crystal; space group; system; method; electron effective mass m* [mₑ]
C8H6N2O2S4; P-1; at 1.5 GPa; BEEF-vdW; 0.83
C4H6Cl10Si4; P-1; at 8 GPa; LDA; 0.98